Relaxed structures from a DFT study of the ligand transfer F* + Sn(acac)2 → acac* + SnF(acac), which hands acac to a top Ca atom (originally bonded to 7 F) on CaF2(111)

They can include metastable forms and reference structures, such as a clean host or a free molecule. Learned potentials proposed many of the starting structures, and made any amorphous part.

A slab (C5Ca36F71H7O2), relaxed in r2SCAN+rVV10 with the first 24 atoms held:
121
Lattice="13.2681 0 0 6.634 11.4905 0 0 0 27.5" pbc="T T F"
F -0.001 0 6.001
F 6.634 0 6
F 3.317 1.915 6
F 9.951 1.915 6.001
F 6.633 3.83 6
F 13.267 3.83 6.002
F 3.317 5.744 6
F 9.951 5.745 6
F 6.634 7.66 6.001
F 13.268 7.66 6.001
F 9.951 9.575 6.001
F 16.585 9.576 6.001
Ca 2.211 -0.001 6.802
Ca 8.845 0 6.802
Ca 5.528 1.914 6.802
Ca 12.162 1.915 6.802
Ca 2.211 3.83 6.802
Ca 8.845 3.83 6.802
Ca 5.528 5.745 6.802
Ca 12.162 5.745 6.802
Ca 8.845 7.66 6.802
Ca 15.479 7.66 6.802
Ca 5.528 9.575 6.802
Ca 12.162 9.575 6.802
F 11.055 0.001 7.589
F 7.742 1.919 7.59
F 14.372 1.915 7.586
F 4.424 3.828 7.588
F 11.058 3.832 7.588
F 7.738 5.744 7.586
F 14.377 5.741 7.59
F 4.421 7.659 7.588
F 11.057 7.668 7.601
F 7.737 9.575 7.597
F 14.371 9.575 7.594
F 11.057 11.482 7.601
F 2.211 0.002 9.135
F 5.524 1.898 9.131
F 12.162 1.918 9.131
F 2.22 3.816 9.136
F 8.853 3.844 9.136
F 5.527 5.742 9.131
F 12.158 5.761 9.131
F 8.845 7.657 9.134
F 15.477 7.662 9.133
F 12.168 9.575 9.149
F 18.786 9.575 9.137
F 15.477 11.488 9.133
Ca 11.056 0.003 9.915
Ca 1.105 1.912 9.917
Ca 7.741 1.919 9.912
Ca 4.428 3.816 9.915
Ca 11.062 3.844 9.915
Ca 7.739 5.748 9.917
Ca 14.375 5.741 9.912
Ca 4.422 7.657 9.915
Ca 7.745 9.575 9.94
Ca 14.368 9.575 9.925
Ca 11.05 7.687 9.953
Ca 11.05 11.463 9.953
F 6.642 0.01 10.72
F 13.264 0.001 10.705
F 3.336 1.881 10.734
F 9.952 1.924 10.699
F 6.629 3.812 10.689
F 13.263 3.848 10.689
F 3.318 5.735 10.699
F 9.97 5.779 10.735
F 13.277 7.65 10.72
F 6.63 7.659 10.706
F 9.929 9.575 10.73
F 16.566 9.575 10.718
F 11.047 0.007 12.24
F 7.753 1.927 12.249
F 14.35 1.959 12.216
F 4.431 3.825 12.242
F 11.065 3.834 12.242
F 7.715 5.701 12.216
F 14.387 5.733 12.25
F 17.68 7.652 12.24
F 11.114 7.758 12.336
F 7.706 9.575 12.281
F 14.324 9.575 12.284
F 11.113 11.393 12.336
Ca 6.663 0.046 13.039
Ca 13.253 0.011 13.036
Ca 3.318 1.913 13.041
Ca 9.967 1.935 13.028
Ca 6.64 3.836 13.033
Ca 13.274 3.823 13.032
Ca 3.333 5.724 13.028
Ca 9.952 5.747 13.042
Ca 6.619 7.648 13.035
Ca 13.298 7.614 13.04
Ca 16.59 9.576 13.027
Ca 9.865 9.575 13.218
F 8.869 0.026 13.831
F 2.148 0.116 13.75
F 5.542 1.923 13.837
F 12.156 1.924 13.844
F 2.221 3.827 13.842
F 8.855 3.832 13.842
F 5.521 5.735 13.844
F 12.176 5.736 13.836
F 8.782 7.544 13.75
F 15.503 7.636 13.833
F 18.756 9.575 13.836
O 12.313 9.574 14.358
O 9.631 9.58 15.482
H 14.545 8.703 15.574
C 12.59 9.592 15.632
H 14.558 10.455 15.568
C 14.052 9.584 15.997
C 10.255 9.615 16.556
C 11.673 9.62 16.667
H 14.205 9.587 17.074
H 12.081 9.642 17.668
H 8.699 8.866 17.802
C 9.443 9.663 17.827
H 8.895 10.608 17.854
H 10.047 9.577 18.728

A slab (C10Ca36F72H14O4Sn), relaxed in r2SCAN+rVV10 with the first 24 atoms held:
137
Lattice="13.2681 0 0 6.634 11.4905 0 0 0 27.5" pbc="T T F"
F -0.001 0 6.001
F 6.634 0 6
F 3.317 1.915 6
F 9.951 1.915 6.001
F 6.633 3.83 6
F 13.267 3.83 6.002
F 3.317 5.744 6
F 9.951 5.745 6
F 6.634 7.66 6.001
F 13.268 7.66 6.001
F 9.951 9.575 6.001
F 16.585 9.576 6.001
Ca 2.211 -0.001 6.802
Ca 8.845 0 6.802
Ca 5.528 1.914 6.802
Ca 12.162 1.915 6.802
Ca 2.211 3.83 6.802
Ca 8.845 3.83 6.802
Ca 5.528 5.745 6.802
Ca 12.162 5.745 6.802
Ca 8.845 7.66 6.802
Ca 15.479 7.66 6.802
Ca 5.528 9.575 6.802
Ca 12.162 9.575 6.802
F 11.056 0.002 7.584
F 1.111 1.913 7.594
F 7.743 1.92 7.582
F 4.42 3.824 7.593
F 11.057 3.833 7.589
F 7.738 5.747 7.586
F 14.373 5.744 7.596
F 11.058 7.664 7.603
F 17.686 7.66 7.587
F 7.738 9.573 7.589
F 14.371 9.573 7.596
F 11.057 11.486 7.6
F 5.527 1.909 9.133
F 12.174 1.921 9.129
F 2.212 3.827 9.14
F 8.852 3.844 9.129
F 5.516 5.734 9.127
F 12.162 5.759 9.138
F 8.851 7.659 9.137
F 15.47 7.657 9.136
F 18.79 9.573 9.129
F 8.847 11.485 9.138
F 15.48 11.488 9.127
F 12.161 9.574 9.152
Ca 11.054 0.002 9.903
Ca 1.125 1.915 9.938
Ca 7.751 1.929 9.892
Ca 4.412 3.808 9.938
Ca 11.066 3.838 9.913
Ca 7.736 5.746 9.909
Ca 14.368 5.752 9.932
Ca 17.682 7.652 9.909
Ca 7.74 9.567 9.918
Ca 14.367 9.563 9.93
Ca 4.409 -0.001 9.952
Ca 11.064 7.674 9.956
F 6.651 0.013 10.686
F 13.263 0 10.694
F 9.971 1.922 10.683
F 6.626 3.828 10.695
F 13.269 3.845 10.703
F 16.577 5.736 10.715
F 9.962 5.762 10.726
F 6.614 7.64 10.68
F 9.94 9.57 10.741
F 16.578 9.574 10.706
F 3.324 1.899 10.752
F 13.267 7.656 10.757
F 11.035 0.005 12.233
F 7.803 1.954 12.203
F 11.062 3.825 12.243
F 7.733 5.735 12.227
F 17.676 7.654 12.237
F 7.683 9.518 12.227
F 14.358 1.948 12.26
F 4.416 3.823 12.281
F 14.371 5.751 12.288
F 11.078 7.69 12.341
F 14.372 9.57 12.278
F 11.087 11.472 12.298
Ca 6.701 0.086 12.958
Ca 9.968 1.932 13.029
Ca 6.647 3.848 13.024
Ca 13.277 3.813 13.02
Ca 3.325 5.725 13.033
Ca 9.944 5.744 13.039
Ca 6.601 7.644 13.009
Ca 16.583 9.573 13.032
Ca 19.857 11.481 12.994
Ca 9.879 9.567 13.108
Ca 3.357 1.872 13.192
Ca 13.291 7.639 13.151
F 8.716 11.452 13.656
F 8.86 0.02 13.835
F 5.648 1.942 13.775
F 8.772 7.601 13.831
F 18.768 9.57 13.847
F 12.156 1.91 13.871
F 8.858 3.842 13.853
F 15.467 3.857 13.894
F 5.527 5.749 13.851
F 12.141 5.693 13.863
F 15.529 7.652 13.876
F 12.23 9.674 13.86
O 3.58 1.031 15.587
O 10.246 9.644 15.586
H 13.39 5.534 15.67
H 14.885 6.446 15.836
O 12.977 8.171 15.852
H 8.343 7.958 16.047
H 2.013 2.914 16.077
Sn 12.22 10.26 16.05
H 13.894 1.799 16.2
C 2.554 0.844 16.265
C 13.994 6.113 16.373
C 9.241 9.835 16.417
C 1.639 2.011 16.557
C 13.202 7.314 16.783
C 8.764 11.065 16.787
C 8.607 8.576 16.909
H 14.272 5.488 17.218
H 7.902 11.075 17.443
H 9.348 8.008 17.479
H 7.731 8.76 17.528
H 1.567 2.164 17.638
C 12.751 7.406 18.102
O 11.655 9.513 18.056
C 11.984 8.441 18.653
H 12.993 6.578 18.752
C 11.495 8.321 20.067
H 10.413 8.47 20.081
H 11.739 7.363 20.519
H 11.93 9.127 20.662
